Calculated properties

gas-phase ligand exchange between WO(CH3)F3 and Al(CH3)3 to form WO(CH3)2F2 and Al(CH3)2F / transition-state theory with Eckart tunneling on PW6B95-D3(BJ)//ωB97X-D3(BJ) (ωB97X-V for some structures) (remark: not checked against measurements; overstated, as the saddle lies below the reactants) / common logarithm of the high-pressure limiting rate coefficient in cm³ molecule⁻¹ s⁻¹ at 100 °C -9.6 / common logarithm of the high-pressure limiting rate coefficient in cm³ molecule⁻¹ s⁻¹ at 200 °C -10.2 / common logarithm of the high-pressure limiting rate coefficient in cm³ molecule⁻¹ s⁻¹ at 300 °C -11.0 / common logarithm of the high-pressure limiting rate coefficient in cm³ molecule⁻¹ s⁻¹ at 400 °C -11.6
protonolysis channel of the gas-phase MoBr4 + CH3CH(CH3)OH reaction leading to Mo(CH3CH(CH3)O)Br3 + HBr / transition-state theory with Eckart tunneling on PW6B95-D3(BJ)//ωB97X-D3(BJ) (remark: the same calculation in ωB97M-V missed its lab check on rates) / common logarithm of the high-pressure limiting rate coefficient in cm³ molecule⁻¹ s⁻¹ at 100 °C -15.9 / common logarithm of the high-pressure limiting rate coefficient in cm³ molecule⁻¹ s⁻¹ at 200 °C -15.7 / common logarithm of the high-pressure limiting rate coefficient in cm³ molecule⁻¹ s⁻¹ at 300 °C -15.5 / common logarithm of the high-pressure limiting rate coefficient in cm³ molecule⁻¹ s⁻¹ at 400 °C -15.3
gas-phase protolysis Rh(hfac)(CO)2 + (CH3)2NNH2 → Rh(CH3N(CH3)NH)(CO)2 + Hhfac, Hhfac: hexafluoroacetylacetone (enol), hfac: hexafluoroacetylacetonate / transition-state theory with Eckart tunneling on r2SCAN-D4//ωB97X-D3(BJ) (remark: the same calculation in ωB97M-V missed its lab check on rates; a lower saddle may exist; one step's saddle wasn't found in DFT) / common logarithm of the high-pressure limiting rate coefficient in cm³ molecule⁻¹ s⁻¹ at 100 °C -21.2 / common logarithm of the high-pressure limiting rate coefficient in cm³ molecule⁻¹ s⁻¹ at 200 °C -20.0 / common logarithm of the high-pressure limiting rate coefficient in cm³ molecule⁻¹ s⁻¹ at 300 °C -19.3 / common logarithm of the high-pressure limiting rate coefficient in cm³ molecule⁻¹ s⁻¹ at 400 °C -18.7
the gas-phase protolysis SiH(N(CH3)2)3 + HCOOH → SiH(N(CH3)2)2(OCHO) + HN(CH3)2 / transition-state theory with Eckart tunneling on PBE0-D3(BJ)//ωB97X-D3(BJ) (remark: the same calculation in ωB97M-V missed its lab check on rates; overstated, as the saddle lies below the reactants) / common logarithm of the high-pressure limiting rate coefficient in cm³ molecule⁻¹ s⁻¹ at 100 °C -12.3 / common logarithm of the high-pressure limiting rate coefficient in cm³ molecule⁻¹ s⁻¹ at 200 °C -13.0 / common logarithm of the high-pressure limiting rate coefficient in cm³ molecule⁻¹ s⁻¹ at 300 °C -13.4 / common logarithm of the high-pressure limiting rate coefficient in cm³ molecule⁻¹ s⁻¹ at 400 °C -13.6
formation of Al(GeH2Cl)Cl2 from AlCl3 and GeH2 via gas-phase insertion / transition-state theory with Eckart tunneling on PBE0-D3(BJ)//ωB97X-D3(BJ) (remark: the same calculation in ωB97M-V missed its lab check on rates; in ωB97M-V at 300 °C it's limited by collisions, so only an upper bound; overstated, as the saddle lies below the reactants; may be far slower at low pressure) / common logarithm of the high-pressure limiting rate coefficient in cm³ molecule⁻¹ s⁻¹ at 100 °C -9.5 / common logarithm of the high-pressure limiting rate coefficient in cm³ molecule⁻¹ s⁻¹ at 200 °C -9.4 / common logarithm of the high-pressure limiting rate coefficient in cm³ molecule⁻¹ s⁻¹ at 300 °C -9.4 / common logarithm of the high-pressure limiting rate coefficient in cm³ molecule⁻¹ s⁻¹ at 400 °C -9.4
protonolysis reaction NbCl5(g) + CH3CH2OH(g) → Nb(CH3CH2O)Cl4(g) + HCl(g) / transition-state theory with Eckart tunneling on ωB97M-V//ωB97X-D3(BJ) (remark: this method missed its lab check on rates; overstated, as the saddle lies below the reactants) / common logarithm of the high-pressure limiting rate coefficient in cm³ molecule⁻¹ s⁻¹ at 100 °C -13.7 / common logarithm of the high-pressure limiting rate coefficient in cm³ molecule⁻¹ s⁻¹ at 200 °C -13.9 / common logarithm of the high-pressure limiting rate coefficient in cm³ molecule⁻¹ s⁻¹ at 300 °C -13.9 / common logarithm of the high-pressure limiting rate coefficient in cm³ molecule⁻¹ s⁻¹ at 400 °C -14.0
the gas-phase abstraction Cu(P(CH3)3)(acac) + OH → Cu(CH3C(O)CHC(CH2)O)(P(CH3)3) + H2O, acac: acetylacetonate / transition-state theory with Eckart tunneling on PBE0-D3(BJ)//ωB97X-D3(BJ) (remark: not checked against measurements) / common logarithm of the high-pressure limiting rate coefficient in cm³ molecule⁻¹ s⁻¹ at 100 °C -10.4 / common logarithm of the high-pressure limiting rate coefficient in cm³ molecule⁻¹ s⁻¹ at 200 °C -11.0 / common logarithm of the high-pressure limiting rate coefficient in cm³ molecule⁻¹ s⁻¹ at 300 °C -11.3 / common logarithm of the high-pressure limiting rate coefficient in cm³ molecule⁻¹ s⁻¹ at 400 °C -11.5
protonolysis reaction W(CH3)5Cl(g) + HCl(g) → W(CH3)4Cl2(g) + CH4(g) / transition-state theory with Eckart tunneling on PBE0-D3(BJ)//ωB97X-D3(BJ) (remark: the same calculation in ωB97M-V missed its lab check on rates) / common logarithm of the high-pressure limiting rate coefficient in cm³ molecule⁻¹ s⁻¹ at 100 °C -19.7 / common logarithm of the high-pressure limiting rate coefficient in cm³ molecule⁻¹ s⁻¹ at 200 °C -18.6 / common logarithm of the high-pressure limiting rate coefficient in cm³ molecule⁻¹ s⁻¹ at 300 °C -17.8 / common logarithm of the high-pressure limiting rate coefficient in cm³ molecule⁻¹ s⁻¹ at 400 °C -17.2
gas-phase reaction of Cp2MoH2 with TiCl4 to give Cp2Mo(H)Cl and TiHCl3 / transition-state theory with Eckart tunneling on ωB97M-V//ωB97X-D3(BJ) (remark: not checked against measurements) / common logarithm of the high-pressure limiting rate coefficient in cm³ molecule⁻¹ s⁻¹ at 100 °C -26.6 / common logarithm of the high-pressure limiting rate coefficient in cm³ molecule⁻¹ s⁻¹ at 200 °C -24.3 / common logarithm of the high-pressure limiting rate coefficient in cm³ molecule⁻¹ s⁻¹ at 300 °C -22.7 / common logarithm of the high-pressure limiting rate coefficient in cm³ molecule⁻¹ s⁻¹ at 400 °C -21.6
gas-phase protolysis TaH3Cp2 + HBr → TaH2Cp2Br + H2 / transition-state theory with Eckart tunneling on ωB97M-V//ωB97X-D3(BJ) (remark: this method missed its lab check on rates) / common logarithm of the high-pressure limiting rate coefficient in cm³ molecule⁻¹ s⁻¹ at 100 °C -19.9 / common logarithm of the high-pressure limiting rate coefficient in cm³ molecule⁻¹ s⁻¹ at 200 °C -18.3 / common logarithm of the high-pressure limiting rate coefficient in cm³ molecule⁻¹ s⁻¹ at 300 °C -17.2 / common logarithm of the high-pressure limiting rate coefficient in cm³ molecule⁻¹ s⁻¹ at 400 °C -16.4
the gas-phase abstraction AlH(CH3)2 + CF3 → Al(CH3)2 + CHF3 / transition-state theory with Eckart tunneling on ωB97M-V//ωB97X-D3(BJ) / common logarithm of the high-pressure limiting rate coefficient in cm³ molecule⁻¹ s⁻¹ at 100 °C -14.9 / common logarithm of the high-pressure limiting rate coefficient in cm³ molecule⁻¹ s⁻¹ at 200 °C -14.7 / common logarithm of the high-pressure limiting rate coefficient in cm³ molecule⁻¹ s⁻¹ at 300 °C -14.6 / common logarithm of the high-pressure limiting rate coefficient in cm³ molecule⁻¹ s⁻¹ at 400 °C -14.5
gas-phase ligand exchange between WH3Br2 and SiH4 to form WH4Br and SiH3Br / transition-state theory with Eckart tunneling on r2SCAN-D4//ωB97X-D3(BJ) (remark: not checked against measurements; strong spin-orbit coupling is left out) / common logarithm of the high-pressure limiting rate coefficient in cm³ molecule⁻¹ s⁻¹ at 100 °C -21.2 / common logarithm of the high-pressure limiting rate coefficient in cm³ molecule⁻¹ s⁻¹ at 200 °C -19.6 / common logarithm of the high-pressure limiting rate coefficient in cm³ molecule⁻¹ s⁻¹ at 300 °C -18.6 / common logarithm of the high-pressure limiting rate coefficient in cm³ molecule⁻¹ s⁻¹ at 400 °C -17.8
gas-phase abstraction pathway from Ti(CH3)Cl3 + O to Ti(CH2)Cl3 + OH / transition-state theory with Eckart tunneling on r2SCAN-D4//ωB97X-D3(BJ) (remark: not checked against measurements; a lower saddle may exist) / common logarithm of the high-pressure limiting rate coefficient in cm³ molecule⁻¹ s⁻¹ at 100 °C -9.7 / common logarithm of the high-pressure limiting rate coefficient in cm³ molecule⁻¹ s⁻¹ at 200 °C -10.0 / common logarithm of the high-pressure limiting rate coefficient in cm³ molecule⁻¹ s⁻¹ at 300 °C -10.2 / common logarithm of the high-pressure limiting rate coefficient in cm³ molecule⁻¹ s⁻¹ at 400 °C -10.4
gas-phase ligand exchange between In(CH3)3 and SiF4 to form In(CH3)2F and SiF3CH3 / transition-state theory with Eckart tunneling on PW6B95-D3(BJ)//ωB97X-D3(BJ) (remark: not checked against measurements) / common logarithm of the high-pressure limiting rate coefficient in cm³ molecule⁻¹ s⁻¹ at 100 °C -23.2 / common logarithm of the high-pressure limiting rate coefficient in cm³ molecule⁻¹ s⁻¹ at 200 °C -21.4 / common logarithm of the high-pressure limiting rate coefficient in cm³ molecule⁻¹ s⁻¹ at 300 °C -20.2 / common logarithm of the high-pressure limiting rate coefficient in cm³ molecule⁻¹ s⁻¹ at 400 °C -19.4
ligand exchange between Ti(CH3)Cl3 and SiH3N(CH3)2 to give Ti(N(CH3)2)(CH3)Cl2 and SiH3Cl in the gas phase / transition-state theory with Eckart tunneling on PBE0-D3(BJ)//ωB97X-D3(BJ) (remark: not checked against measurements) / common logarithm of the high-pressure limiting rate coefficient in cm³ molecule⁻¹ s⁻¹ at 100 °C -20.6 / common logarithm of the high-pressure limiting rate coefficient in cm³ molecule⁻¹ s⁻¹ at 200 °C -19.7 / common logarithm of the high-pressure limiting rate coefficient in cm³ molecule⁻¹ s⁻¹ at 300 °C -19.0 / common logarithm of the high-pressure limiting rate coefficient in cm³ molecule⁻¹ s⁻¹ at 400 °C -18.5
the gas-phase protolysis SiCl(CH3)3 + HI → SiClI(CH3)2 + CH4 / transition-state theory with Eckart tunneling on CCSD(T)//ωB97X-D3(BJ) (remark: the same calculation in ωB97M-V missed its lab check on rates; its basis overbinds saddles with such heavy atoms, so the barrier is probably too low) / common logarithm of the high-pressure limiting rate coefficient in cm³ molecule⁻¹ s⁻¹ at 100 °C -35.6 / common logarithm of the high-pressure limiting rate coefficient in cm³ molecule⁻¹ s⁻¹ at 200 °C -30.9 / common logarithm of the high-pressure limiting rate coefficient in cm³ molecule⁻¹ s⁻¹ at 300 °C -27.8 / common logarithm of the high-pressure limiting rate coefficient in cm³ molecule⁻¹ s⁻¹ at 400 °C -25.6
protonolysis reaction MoCl2F3(g) + HF(g) → MoClF4(g) + HCl(g) / transition-state theory with Eckart tunneling on PBE0-D3(BJ)//ωB97X-D3(BJ) (remark: the same calculation in ωB97M-V missed its lab check on rates) / common logarithm of the high-pressure limiting rate coefficient in cm³ molecule⁻¹ s⁻¹ at 100 °C -13.7 / common logarithm of the high-pressure limiting rate coefficient in cm³ molecule⁻¹ s⁻¹ at 200 °C -13.6 / common logarithm of the high-pressure limiting rate coefficient in cm³ molecule⁻¹ s⁻¹ at 300 °C -13.6 / common logarithm of the high-pressure limiting rate coefficient in cm³ molecule⁻¹ s⁻¹ at 400 °C -13.5
gas-phase abstraction pathway from IrH(CO)4 + Cl to Ir(CO)4 + HCl / transition-state theory with Eckart tunneling on PBE0-D3(BJ)//ωB97X-D3(BJ) (remark: not checked against measurements; in ωB97M-V at 300 °C it's limited by collisions, so only an upper bound; overstated, as the saddle lies below the reactants; strong spin-orbit coupling is left out) / common logarithm of the high-pressure limiting rate coefficient in cm³ molecule⁻¹ s⁻¹ at 100 °C -9.4 / common logarithm of the high-pressure limiting rate coefficient in cm³ molecule⁻¹ s⁻¹ at 200 °C -9.4 / common logarithm of the high-pressure limiting rate coefficient in cm³ molecule⁻¹ s⁻¹ at 300 °C -9.3 / common logarithm of the high-pressure limiting rate coefficient in cm³ molecule⁻¹ s⁻¹ at 400 °C -9.3
gas-phase abstraction Rh(Me-amd)(CO)2 + F → Rh(CH3NC(CH3)NCH2)(CO)2 + HF, Me-amd: N,N'-dimethylacetamidinate / transition-state theory with Eckart tunneling on PW6B95-D3(BJ)//ωB97X-D3(BJ) (remark: not checked against measurements; in ωB97M-V at 300 °C it's limited by collisions, so only an upper bound; a lower saddle may exist; overstated, as the saddle lies below the reactants) / common logarithm of the high-pressure limiting rate coefficient in cm³ molecule⁻¹ s⁻¹ at 100 °C -9.3 / common logarithm of the high-pressure limiting rate coefficient in cm³ molecule⁻¹ s⁻¹ at 200 °C -9.2 / common logarithm of the high-pressure limiting rate coefficient in cm³ molecule⁻¹ s⁻¹ at 300 °C -9.2 / common logarithm of the high-pressure limiting rate coefficient in cm³ molecule⁻¹ s⁻¹ at 400 °C -9.2
protonolysis reaction SiH2ClOH(g) + H2O(g) → SiH2(OH)2(g) + HCl(g) / transition-state theory with Eckart tunneling on CCSD(T)//ωB97X-D3(BJ) (remark: the same calculation in ωB97M-V missed its lab check on rates) / common logarithm of the high-pressure limiting rate coefficient in cm³ molecule⁻¹ s⁻¹ at 100 °C -24.5 / common logarithm of the high-pressure limiting rate coefficient in cm³ molecule⁻¹ s⁻¹ at 200 °C -22.3 / common logarithm of the high-pressure limiting rate coefficient in cm³ molecule⁻¹ s⁻¹ at 300 °C -20.8 / common logarithm of the high-pressure limiting rate coefficient in cm³ molecule⁻¹ s⁻¹ at 400 °C -19.8
gas-phase abstraction Al(CH3CH(CH3)O)(CH3)2 + Cl → Al(CH3CH(CH3)O)(CH2)(CH3) + HCl / transition-state theory with Eckart tunneling on ωB97M-V//ωB97X-D3(BJ) (remark: overstated, as the saddle lies below the reactants; the pair may be trapped as a complex) / common logarithm of the high-pressure limiting rate coefficient in cm³ molecule⁻¹ s⁻¹ at 100 °C -9.5 / common logarithm of the high-pressure limiting rate coefficient in cm³ molecule⁻¹ s⁻¹ at 200 °C -9.8 / common logarithm of the high-pressure limiting rate coefficient in cm³ molecule⁻¹ s⁻¹ at 300 °C -10.1 / common logarithm of the high-pressure limiting rate coefficient in cm³ molecule⁻¹ s⁻¹ at 400 °C -10.4
gas-phase ligand exchange between WH2(CH3)4 and SiH4 to form WH3(CH3)3 and SiH3CH3 / transition-state theory with Eckart tunneling on PW6B95-D3(BJ)//ωB97X-D3(BJ) (remark: not checked against measurements; part of the path wasn't followed, so the barrier may be higher) / common logarithm of the high-pressure limiting rate coefficient in cm³ molecule⁻¹ s⁻¹ at 100 °C -20.3 / common logarithm of the high-pressure limiting rate coefficient in cm³ molecule⁻¹ s⁻¹ at 200 °C -19.1 / common logarithm of the high-pressure limiting rate coefficient in cm³ molecule⁻¹ s⁻¹ at 300 °C -18.3 / common logarithm of the high-pressure limiting rate coefficient in cm³ molecule⁻¹ s⁻¹ at 400 °C -17.7
gas-phase abstraction Ru(EtCp)(dmpd) + F → Ru(cyclo[C(CHCH3)CHCHCHCH])(dmpd) + HF, dmpd: 2,4-dimethylpentadienyl / transition-state theory with Eckart tunneling on r2SCAN-D4//ωB97X-D3(BJ) (remark: not checked against measurements; in ωB97M-V at 300 °C it's limited by collisions, so only an upper bound; overstated, as the saddle lies below the reactants) / common logarithm of the high-pressure limiting rate coefficient in cm³ molecule⁻¹ s⁻¹ at 100 °C -9.3 / common logarithm of the high-pressure limiting rate coefficient in cm³ molecule⁻¹ s⁻¹ at 200 °C -9.2 / common logarithm of the high-pressure limiting rate coefficient in cm³ molecule⁻¹ s⁻¹ at 300 °C -9.2 / common logarithm of the high-pressure limiting rate coefficient in cm³ molecule⁻¹ s⁻¹ at 400 °C -9.2
formation of W(SiCl2CH3)(CH3)5 from W(CH3)6 and SiCl2 via gas-phase insertion / transition-state theory with Eckart tunneling on r2SCAN-D4//ωB97X-D3(BJ) (ωB97X-V for some structures) (remark: the same calculation in ωB97M-V missed its lab check on rates; overstated, as the saddle lies below the reactants; may be far slower at low pressure) / common logarithm of the high-pressure limiting rate coefficient in cm³ molecule⁻¹ s⁻¹ at 100 °C -14.4 / common logarithm of the high-pressure limiting rate coefficient in cm³ molecule⁻¹ s⁻¹ at 200 °C -14.6 / common logarithm of the high-pressure limiting rate coefficient in cm³ molecule⁻¹ s⁻¹ at 300 °C -14.7 / common logarithm of the high-pressure limiting rate coefficient in cm³ molecule⁻¹ s⁻¹ at 400 °C -14.8
the gas-phase protolysis WCl6 + HBr → WBrCl5 + HCl / transition-state theory with Eckart tunneling on r2SCAN-D4//ωB97X-D3(BJ) (remark: the same calculation in ωB97M-V missed its lab check on rates) / common logarithm of the high-pressure limiting rate coefficient in cm³ molecule⁻¹ s⁻¹ at 100 °C -29.2 / common logarithm of the high-pressure limiting rate coefficient in cm³ molecule⁻¹ s⁻¹ at 200 °C -25.6 / common logarithm of the high-pressure limiting rate coefficient in cm³ molecule⁻¹ s⁻¹ at 300 °C -23.2 / common logarithm of the high-pressure limiting rate coefficient in cm³ molecule⁻¹ s⁻¹ at 400 °C -21.5
the gas-phase insertion RhH(CO)4 + GeH2 → Rh(GeH3)(CO)4 / transition-state theory with Eckart tunneling on ωB97M-V//ωB97X-D3(BJ) (remark: this method missed its lab check on rates; a lower saddle may exist; overstated, as the saddle lies below the reactants; may be far slower at low pressure) / common logarithm of the high-pressure limiting rate coefficient in cm³ molecule⁻¹ s⁻¹ at 100 °C -11.8 / common logarithm of the high-pressure limiting rate coefficient in cm³ molecule⁻¹ s⁻¹ at 200 °C -12.2 / common logarithm of the high-pressure limiting rate coefficient in cm³ molecule⁻¹ s⁻¹ at 300 °C -12.4 / common logarithm of the high-pressure limiting rate coefficient in cm³ molecule⁻¹ s⁻¹ at 400 °C -12.5
vapor-phase conversion of RhH(CO)3 and N2O to RhH(O)(CO)3 and N2 via oxygen transfer / transition-state theory with Eckart tunneling on ωB97M-V//ωB97X-D3(BJ) (remark: this method missed its lab check on rates; part of the path wasn't followed, so the barrier may be higher; a far lower saddle may exist) / common logarithm of the high-pressure limiting rate coefficient in cm³ molecule⁻¹ s⁻¹ at 100 °C -39.5 / common logarithm of the high-pressure limiting rate coefficient in cm³ molecule⁻¹ s⁻¹ at 200 °C -33.8 / common logarithm of the high-pressure limiting rate coefficient in cm³ molecule⁻¹ s⁻¹ at 300 °C -30.0 / common logarithm of the high-pressure limiting rate coefficient in cm³ molecule⁻¹ s⁻¹ at 400 °C -27.4
protonolysis reaction SiCl(CH3)3(g) + PH3(g) → CH3SiCl(CH3)PH2(g) + CH4(g) / transition-state theory with Eckart tunneling on ωB97M-V//ωB97X-D3(BJ) (remark: this method missed its lab check on rates) / common logarithm of the high-pressure limiting rate coefficient in cm³ molecule⁻¹ s⁻¹ at 100 °C -52.5 / common logarithm of the high-pressure limiting rate coefficient in cm³ molecule⁻¹ s⁻¹ at 200 °C -44.4 / common logarithm of the high-pressure limiting rate coefficient in cm³ molecule⁻¹ s⁻¹ at 300 °C -39.0 / common logarithm of the high-pressure limiting rate coefficient in cm³ molecule⁻¹ s⁻¹ at 400 °C -35.2
gas-phase ligand exchange between BCl2CH3 and Al(CH3)3 to form BCl(CH3)2 and Al(CH3)2Cl / transition-state theory with Eckart tunneling on r2SCAN-D4//ωB97X-D3(BJ) (remark: not checked against measurements; overstated, as the saddle lies below the reactants) / common logarithm of the high-pressure limiting rate coefficient in cm³ molecule⁻¹ s⁻¹ at 100 °C -14.1 / common logarithm of the high-pressure limiting rate coefficient in cm³ molecule⁻¹ s⁻¹ at 200 °C -14.2 / common logarithm of the high-pressure limiting rate coefficient in cm³ molecule⁻¹ s⁻¹ at 300 °C -14.3 / common logarithm of the high-pressure limiting rate coefficient in cm³ molecule⁻¹ s⁻¹ at 400 °C -14.3
protonolysis reaction BH(CH3)2(g) + H2(g) → BH2CH3(g) + CH4(g) / transition-state theory with Eckart tunneling on CCSD(T)//ωB97X-D3(BJ) (remark: the same calculation in ωB97M-V missed its lab check on rates) / common logarithm of the high-pressure limiting rate coefficient in cm³ molecule⁻¹ s⁻¹ at 100 °C -27.2 / common logarithm of the high-pressure limiting rate coefficient in cm³ molecule⁻¹ s⁻¹ at 200 °C -24.1 / common logarithm of the high-pressure limiting rate coefficient in cm³ molecule⁻¹ s⁻¹ at 300 °C -22.1 / common logarithm of the high-pressure limiting rate coefficient in cm³ molecule⁻¹ s⁻¹ at 400 °C -20.7
protonolysis reaction GeH3F(g) + HF(g) → GeH2F2(g) + H2(g) / transition-state theory with Eckart tunneling on ωB97M-V//ωB97X-D3(BJ) (remark: this method missed its lab check on rates) / common logarithm of the high-pressure limiting rate coefficient in cm³ molecule⁻¹ s⁻¹ at 100 °C -30.1 / common logarithm of the high-pressure limiting rate coefficient in cm³ molecule⁻¹ s⁻¹ at 200 °C -26.4 / common logarithm of the high-pressure limiting rate coefficient in cm³ molecule⁻¹ s⁻¹ at 300 °C -24.0 / common logarithm of the high-pressure limiting rate coefficient in cm³ molecule⁻¹ s⁻¹ at 400 °C -22.2
SiCl(CH3)3 + CH3 → Si(CH3)3 + CH3Cl (abstraction, gas phase) / transition-state theory with Eckart tunneling on PBE0-D3(BJ)//ωB97X-D3(BJ) / common logarithm of the high-pressure limiting rate coefficient in cm³ molecule⁻¹ s⁻¹ at 100 °C -32.6 / common logarithm of the high-pressure limiting rate coefficient in cm³ molecule⁻¹ s⁻¹ at 200 °C -28.4 / common logarithm of the high-pressure limiting rate coefficient in cm³ molecule⁻¹ s⁻¹ at 300 °C -25.6 / common logarithm of the high-pressure limiting rate coefficient in cm³ molecule⁻¹ s⁻¹ at 400 °C -23.7